Calculated properties

Within RPBE + transition-state theory with r²SCAN vibrations, the Cu adatom on Al/Cu-terminated C2/m CuAl(001) (ideal cut, lowest-energy termination, cell with β = 125°) (remark: the same calculation in r2SCAN missed its lab check on pure metals' adatoms) is found to have a log10 D_defect (cm²/s) at 300 °C, ∥ [01̄0] of -7.0, a common logarithm of the surface mass-transport product δD (cm³/s) for diffusion along [01̄0] in stoichiometric material at 100 °C of -27.3, a common logarithm of the surface mass-transport product δD (cm³/s) for diffusion along [01̄0] in stoichiometric material at 300 °C of -21.3 and a common logarithm of the surface mass-transport product δD (cm³/s) for diffusion along [01̄0] in stoichiometric material at 400 °C of -19.6.
Within PBEsol + transition-state theory with r²SCAN vibrations, Al vacancy in Al3Zr (space group I4/mmm) (D023 structure) (remark: the same calculation in r2SCAN missed its lab check on diffusion in compounds) is found to have a log10 of the defect diffusivity in the basal plane in cm²/s at 300 °C of -10.3.
Within PBEsol + transition-state theory with r²SCAN vibrations, a vacant Si site on the Si-terminated (001) facet of Pt₂Si in the I4/mmm structure (unreconstructed surface, lowest-energy termination) (remark: the same calculation in r2SCAN missed its lab check on pure metals' adatoms; this ideal face wouldn't be stable in equilibrium) is found to have a decimal logarithm of the defect diffusivity in cm²/s at 300 °C of -13.4.
Within PBEsol + transition-state theory with r²SCAN vibrations, the Al vacancy on Lu-terminated C15 Al2Lu(100) (ideal cut, lowest-energy termination) (remark: the same calculation in r2SCAN missed its lab check on pure metals' adatoms; its lowest form is Lu vacancy plus Lu on Al's site; this ideal face wouldn't be stable in equilibrium) is found to have a log₁₀[D/(cm² s⁻¹)] of the defect itself at 300 °C in the slower of two perpendicular surface directions of -19.6, a log10 of the smaller surface mass-transport diffusivity δD (cm³/s) of two orthogonal in-plane directions, at 100 °C for a crystal of stoichiometric composition of -43.5, a log10 of the smaller surface mass-transport diffusivity δD (cm³/s) of two orthogonal in-plane directions, at 300 °C for a crystal of stoichiometric composition of -31.3 and a log10 of the smaller surface mass-transport diffusivity δD (cm³/s) of two orthogonal in-plane directions, at 400 °C for a crystal of stoichiometric composition of -28.0.
Within RPBE + transition-state theory with r²SCAN vibrations, the Si surface vacancy on CrB-structured LuSi(001) with mixed Lu–Si termination (unreconstructed surface) (remark: the same calculation in r2SCAN missed its lab check on pure metals' adatoms; this ideal face wouldn't be stable in equilibrium) is found to have a log10 of the defect diffusion coefficient in cm²/s at 300 °C perpendicular to [100] of -18.5, a log₁₀ δD (surface mass transport, cm³/s, 100 °C, across [100], stoichiometric) of -48.7, a log₁₀ δD (surface mass transport, cm³/s, 300 °C, across [100], stoichiometric) of -34.8 and a log₁₀ δD (surface mass transport, cm³/s, 400 °C, across [100], stoichiometric) of -31.0.
the Ru vacancy defect on the CsCl-type RuSi(211) surface terminated by both Ru and Si atoms (unreconstructed surface) was studied in PBEsol + transition-state theory with r²SCAN vibrations (remark: the same calculation in r2SCAN missed its lab check on pure metals' adatoms; a lower path may exist; this ideal face wouldn't be stable in equilibrium; an unusually large prefactor, for which the harmonic approximation is untested), where its log10 of the defect diffusion coefficient in cm²/s at 300 °C perpendicular to [011̄] equals -28.8.
Within PBEsol + transition-state theory with r²SCAN vibrations, the Si monovacancy on the mixed Si–Ti termination of C49-type TiSi₂(001) (unreconstructed surface) (remark: the same calculation in r2SCAN missed its lab check on pure metals' adatoms; this ideal face wouldn't be stable in equilibrium) is found to have a log10 of the defect diffusion coefficient in cm²/s at 300 °C perpendicular to [100] of -21.1, a log₁₀ δD (surface mass transport, cm³/s, 100 °C, across [100], stoichiometric) of -53.4, a log₁₀ δD (surface mass transport, cm³/s, 300 °C, across [100], stoichiometric) of -37.9 and a log₁₀ δD (surface mass transport, cm³/s, 400 °C, across [100], stoichiometric) of -33.6.
V_Zr-V_Al divacancy in Zr-Al compound ZrAl (space group Cmcm, No. 63) was studied in PBEsol + transition-state theory with r²SCAN vibrations (remark: the same calculation in r2SCAN missed its lab check on diffusion in compounds; a lower path may exist), where its log10 D_d ∥ a (defect diffusivity in cm²/s, T = 300 °C) equals -10.1.
Within RPBE + transition-state theory with r²SCAN vibrations, V_Ta-V_Si divacancy in tantalum silicide (TaSi₂) (space group P6₂22, No. 180) (remark: the same calculation in r2SCAN missed its lab check on diffusion in compounds; a lower path may exist) is found to have a base-10 logarithm of the c-axis defect diffusivity in cm²/s at 300 °C of -26.3.
the Si surface vacancy on ThSi₂-structured LaSi₂(112) with Si termination (unreconstructed surface, lowest-energy termination) was studied in r²SCAN + transition-state theory with r²SCAN vibrations (remark: this method missed its lab check on pure metals' adatoms; this ideal face wouldn't be stable in equilibrium), where its log10 of the defect diffusion coefficient in cm²/s at 300 °C perpendicular to [1̄10] equals -12.5, its log₁₀ δD (surface mass transport, cm³/s, 100 °C, across [1̄10], stoichiometric) equals -39.5, its log₁₀ δD (surface mass transport, cm³/s, 300 °C, across [1̄10], stoichiometric) equals -28.9 and its log₁₀ δD (surface mass transport, cm³/s, 400 °C, across [1̄10], stoichiometric) equals -25.9.
an adsorbed Zr atom on the Si termination of C49 ZrSi₂(021) (unreconstructed surface) was studied in RPBE + transition-state theory with r²SCAN vibrations (remark: the same calculation in r2SCAN missed its lab check on pure metals' adatoms; a lower form of the defect may exist; uses lower magnetic states in which it wasn't relaxed; another, rearranged cut of this plane is lower; this ideal face wouldn't be stable in equilibrium), where its log10 D_defect (cm²/s) at 300 °C, ∥ [100] equals -13.1, its common logarithm of the surface mass-transport product δD (cm³/s) for diffusion along [100] in stoichiometric material at 100 °C equals -51.1, its common logarithm of the surface mass-transport product δD (cm³/s) for diffusion along [100] in stoichiometric material at 300 °C equals -36.5 and its common logarithm of the surface mass-transport product δD (cm³/s) for diffusion along [100] in stoichiometric material at 400 °C equals -32.4.
Within RPBE + transition-state theory with r²SCAN vibrations, the Al vacancy on Al-terminated Cmmm Al2Ti(001) (ideally cleaved at the most stable terminating plane, a shorter than b) (remark: the same calculation in r2SCAN missed its lab check on pure metals' adatoms; this ideal face wouldn't be stable in equilibrium) is found to have a log10 D_defect (cm²/s) at 300 °C, ∥ [100] of -5.5, a common logarithm of the surface mass-transport product δD (cm³/s) for diffusion along [100] in stoichiometric material at 100 °C of -22.2, a common logarithm of the surface mass-transport product δD (cm³/s) for diffusion along [100] in stoichiometric material at 300 °C of -18.1 and a common logarithm of the surface mass-transport product δD (cm³/s) for diffusion along [100] in stoichiometric material at 400 °C of -17.0.